formula & space group & system & method & remark & result \\
\hline
alpha-aluminum oxide & - & pair made of chlorine incorporated on the oxygen sublattice and chlorine incorporated on the oxygen sublattice, charge +1, spin 1/2, about C1 symmetry, nucleus: Cl with 3 Al at 2.13 to 2.31 Å, part of the defect, 2.79 Å from the atom with the most spin & DD-PBE0 on HSE06 geometries & this charge is never the stable one & ³⁵Cl NQCC -14.0 MHz; spin-up minus spin-down electron count in the atom's Voronoi cell 0.000 electrons \\
monoclinic ZrO2 & P21/c & Cl on O's site next to Y on Zr's site, charge -1, spin 1/2, on the O site with 3 Zr at a mean 2.09 Å, about C1 symmetry, nucleus: Cl with 2 Zr at 2.44 to 2.46 Å, 3 O at 2.62 to 2.75 Å and 1 Y at 2.67 Å, part of the defect, 2.46 Å from the atom with the most spin & DD-PBE0 on HSE06 geometries & the sign means little, as η is near 1 & ³⁵Cl NQCC -11.2 MHz \\